DFT results

An O atom (bonded to 2 In and 2 Zn; 2.66 Å from the defect) at an O vacancy holding one H (charge +1; as H on metal; the missing O was bonded to 2 In, 1 Ga and 1 Zn; nearest metals Ga at 2.0 Å, Zn at 2.2 Å, In at 2.4 Å, In at 2.6 Å and In at 2.8 Å) in amorphous In-Ga-Zn oxide (In:Ga:Zn = 4:1:1) was studied in r2SCAN (remark: not checked against measurements; a learned potential made the glass; without the cell's charged background, about 0.2 eV higher per unit of positive charge; with the core hole its sign may differ), where its initial-state ΔBE(O 1s) vs. the O mean in the defect-free film equals 0.23 eV and its change in the atom's initial-state O 1s binding energy on introducing the defect equals 0.31 eV.
An O atom (bonded to 4 In; 2.75 Å from the defect) at interstitial H (charge +1; as a hydroxyl; nearest metals Ga at 2.4 Å, In at 2.6 Å, In at 2.9 Å, In at 3.1 Å and In at 3.3 Å) in amorphous In-Ga-Zn oxide (In:Ga:Zn = 10:1:1) was studied in r2SCAN (remark: not checked against measurements; a learned potential made the glass; includes a lasting rearrangement of the glass; without the cell's charged background, about 0.2 eV higher per unit of positive charge; with the core hole its sign may differ), where its initial-state ΔBE(O 1s) vs. the O mean in the defect-free film equals 0.60 eV and its change in the atom's initial-state O 1s binding energy on introducing the defect equals 0.10 eV.
Within r2SCAN, an O atom (bonded to 3 In and 1 Zn; 3.59 Å from the defect) at interstitial H (charge -1; as a hydroxyl; nearest metals Ga at 2.5 Å, Zn at 2.5 Å, Ga at 2.9 Å, Zn at 2.9 Å and Zn at 3.2 Å) in low-density non-crystalline InGaZnO4 (mass density 4.75 g/cm³) (remark: not checked against measurements; a learned potential made the glass; metals trap two of the electrons, and in HSE06 such forms are almost never as stable as charge +1; includes a lasting rearrangement of the glass; without the cell's charged background, about 0.2 eV higher per unit of positive charge; with the core hole its sign may differ) is found to have an initial-state ΔBE(O 1s) vs. the O mean in the defect-free film of 0.08 eV and a change in the atom's initial-state O 1s binding energy on introducing the defect of 0.08 eV.
An O atom (bonded to 1 In and 3 Zn; 2.98 Å from the defect) at an O vacancy (charge 0; the missing O was bonded to 2 In and 2 Zn; nearest metals In at 2.0 Å, Zn at 2.0 Å, Zn at 2.1 Å, In at 2.4 Å and Zn at 3.4 Å) in a-InZnO (In:Zn = 1:2) was studied in r2SCAN (remark: not checked against measurements; a learned potential made the glass; it may ionize in a larger cell; with the core hole its sign may differ), where its initial-state ΔBE(O 1s) vs. the O mean in the defect-free film equals 0.12 eV and its change in the atom's initial-state O 1s binding energy on introducing the defect equals 0.34 eV.
An O atom (neighbours Ga at 1.86 Å (which has 4 O), Ga at 1.94 Å (6 O), Zn at 1.98 Å (4 O), In at 2.40 Å (6 O); 3.49 Å from the defect) at interstitial H (charge -1; as H on metal; nearest metals Zn at 1.7 Å, In at 2.0 Å, Ga at 2.5 Å, Zn at 3.0 Å and In at 3.1 Å) in amorphous mixed oxide of indium, gallium and zinc in the atomic proportions 4:2:3 was studied in r2SCAN (remark: not checked against measurements; a learned potential made the glass; usually not the lowest form at this charge; includes a lasting rearrangement of the glass; without the cell's charged background, about 0.2 eV higher per unit of positive charge; with the core hole its sign may differ), where its initial-state ΔBE(O 1s) vs. the O mean in the defect-free film equals 0.22 eV and its change in the atom's initial-state O 1s binding energy on introducing the defect equals -0.49 eV.
Within r2SCAN, an O atom (bonded to 1 In and 3 Zn; 2.96 Å from the defect) at interstitial H (charge -1; as a hydroxyl; nearest metals Ga at 2.4 Å, Zn at 2.5 Å, Zn at 2.5 Å, In at 2.6 Å and Ga at 2.8 Å) in amorphous mixed oxide of indium, gallium and zinc in the atomic proportions 1:2:1 (remark: not checked against measurements; a learned potential made the glass; metals trap two of the electrons, and in HSE06 such forms are almost never as stable as charge +1; without the cell's charged background, about 0.2 eV higher per unit of positive charge; with the core hole its sign may differ) is found to have an initial-state ΔBE(O 1s) vs. the O mean in the defect-free film of -0.07 eV and a change in the atom's initial-state O 1s binding energy on introducing the defect of 0.05 eV.
Within r2SCAN, an O atom (bonded to 4 In; 2.68 Å from the defect) at an O vacancy (charge 0; the missing O was bonded to 3 In and 1 Zn; nearest metals In at 1.5 Å, Zn at 1.8 Å, In at 2.3 Å, In at 2.9 Å and Zn at 3.3 Å) in amorphous mixed oxide of indium, gallium and zinc in the atomic proportions 5:1:6 (remark: not checked against measurements; a learned potential made the glass; with the core hole its sign may differ) is found to have an initial-state ΔBE(O 1s) vs. the O mean in the defect-free film of 0.15 eV and a change in the atom's initial-state O 1s binding energy on introducing the defect of -0.02 eV.
An O atom (bonded to 1 In and 2 Ga; 3.18 Å from the defect) at an O vacancy (charge 0; the missing O was bonded to 1 In and 2 Ga; nearest metals Ga at 1.6 Å, Ga at 1.8 Å, In at 2.2 Å, Ga at 3.2 Å and Ga at 3.5 Å) in a-InGaO (In:Ga = 1:2) was studied in r2SCAN (remark: not checked against measurements; a learned potential made the glass; with the core hole its sign may differ), where its initial-state ΔBE(O 1s) vs. the O mean in the defect-free film equals 0.40 eV and its change in the atom's initial-state O 1s binding energy on introducing the defect equals 0.10 eV.
An O atom (bonded to 4 In; 3.80 Å from the defect) at interstitial H (charge -1; as a hydroxyl; nearest metals Ga at 2.4 Å, In at 2.6 Å, In at 2.6 Å, Ga at 2.8 Å and In at 2.9 Å) in amorphous In-Ga oxide (In:Ga = 2:1) was studied in r2SCAN (remark: not checked against measurements; a learned potential made the glass; metals trap two of the electrons, and in HSE06 such forms are almost never as stable as charge +1; without the cell's charged background, about 0.2 eV higher per unit of positive charge; with the core hole its sign may differ), where its initial-state ΔBE(O 1s) vs. the O mean in the defect-free film equals -0.04 eV and its change in the atom's initial-state O 1s binding energy on introducing the defect equals 0.03 eV.
Within r2SCAN, an O atom (bonded to 1 In, 1 Ga and 1 Zn; to 2 In, 1 Ga and 1 Zn without the defect; 2.85 Å from the defect) at an O vacancy (charge +2; the missing O was bonded to 3 In; nearest metals In at 2.1 Å, In at 2.4 Å, In at 2.5 Å, Ga at 3.1 Å and Zn at 3.5 Å) in amorphous mixed oxide of indium, gallium and zinc in the atomic proportions 5:1:3 (remark: not checked against measurements; a learned potential made the glass; without the cell's charged background, about 0.2 eV higher per unit of positive charge; with the core hole its sign may differ) is found to have an initial-state ΔBE(O 1s) vs. the O mean in the defect-free film of 0.44 eV and a change in the atom's initial-state O 1s binding energy on introducing the defect of 0.42 eV.
An O atom (bonded to 2 In and 1 Zn; 3.34 Å from the defect) at interstitial H (charge -1; as H on metal; nearest metals In at 1.7 Å, In at 3.1 Å, In at 3.2 Å, Ga at 3.4 Å and Ga at 3.5 Å) in amorphous mixed oxide of indium, gallium and zinc in the atomic proportions 2:2:1 was studied in r2SCAN (remark: not checked against measurements; a learned potential made the glass; usually not the lowest form at this charge; includes a lasting rearrangement of the glass; without the cell's charged background, about 0.2 eV higher per unit of positive charge; with the core hole its sign may differ), where its initial-state ΔBE(O 1s) vs. the O mean in the defect-free film equals -0.66 eV and its change in the atom's initial-state O 1s binding energy on introducing the defect equals 0.00 eV.
An O atom (bonded to 2 In and 2 Zn; 3.68 Å from the defect) at interstitial H (charge +1; as a hydroxyl; nearest metals Zn at 2.3 Å, In at 2.6 Å, In at 2.8 Å, Ga at 2.8 Å and Zn at 3.3 Å) in amorphous mixed oxide of indium, gallium and zinc in the atomic proportions 1:1:2 was studied in r2SCAN (remark: not checked against measurements; a learned potential made the glass; without the cell's charged background, about 0.2 eV higher per unit of positive charge; with the core hole its sign may differ), where its initial-state ΔBE(O 1s) vs. the O mean in the defect-free film equals 0.28 eV and its change in the atom's initial-state O 1s binding energy on introducing the defect equals 0.04 eV.
An O atom (bonded to 4 Zn; 2.56 Å from the defect) at an O vacancy holding one H (charge -1; as H on metal; the missing O was bonded to 4 Zn; nearest metals Zn at 1.8 Å, Zn at 1.9 Å, Zn at 2.1 Å, Zn at 2.7 Å and Zn at 3.1 Å) in amorphous In-Zn oxide (In:Zn = 1:5) was studied in r2SCAN (remark: not checked against measurements; a learned potential made the glass; it may ionize in a larger cell; metals trap two of the electrons, and in HSE06 such forms are almost never as stable as charge +1; without the cell's charged background, about 0.2 eV higher per unit of positive charge; with the core hole its sign may differ), where its initial-state ΔBE(O 1s) vs. the O mean in the defect-free film equals -0.01 eV and its change in the atom's initial-state O 1s binding energy on introducing the defect equals 0.09 eV.
An O atom (bonded to 2 In and 1 Ga; 3.39 Å from the defect) at interstitial H (charge -1; as a hydroxyl; nearest metals In at 2.7 Å, In at 2.7 Å, In at 2.9 Å, In at 3.0 Å and Ga at 3.0 Å) in amorphous In-Ga-Zn oxide (In:Ga:Zn = 3:1:1) was studied in r2SCAN (remark: not checked against measurements; a learned potential made the glass; metals trap two of the electrons, and in HSE06 such forms are almost never as stable as charge +1; without the cell's charged background, about 0.2 eV higher per unit of positive charge; with the core hole its sign may differ), where its initial-state ΔBE(O 1s) vs. the O mean in the defect-free film equals 0.10 eV and its change in the atom's initial-state O 1s binding energy on introducing the defect equals 0.04 eV.
Within r2SCAN, an O atom (bonded to 2 Ga and 1 Zn; 2.84 Å from the defect) at an O vacancy (charge 0; the missing O was bonded to 3 Ga; nearest metals Ga at 1.5 Å, Ga at 1.7 Å, Ga at 2.7 Å, Zn at 3.1 Å and Zn at 3.2 Å) in a-GaZnO (Ga:Zn = 1:1) (remark: not checked against measurements; a learned potential made the glass; with the core hole its sign may differ) is found to have an initial-state ΔBE(O 1s) vs. the O mean in the defect-free film of -0.09 eV and a change in the atom's initial-state O 1s binding energy on introducing the defect of -0.36 eV.
An O atom (bonded to 2 In and 1 Ga; 2.68 Å from the defect) at interstitial H (charge -1; as H on metal; nearest metals Zn at 1.6 Å, In at 2.0 Å, In at 2.4 Å, Zn at 2.8 Å and Ga at 3.7 Å) in amorphous mixed oxide of indium, gallium and zinc in the atomic proportions 2:1:1 was studied in r2SCAN (remark: not checked against measurements; a learned potential made the glass; usually not the lowest form at this charge; includes a lasting rearrangement of the glass; without the cell's charged background, about 0.2 eV higher per unit of positive charge; with the core hole its sign may differ), where its initial-state ΔBE(O 1s) vs. the O mean in the defect-free film equals -0.66 eV and its change in the atom's initial-state O 1s binding energy on introducing the defect equals -0.03 eV.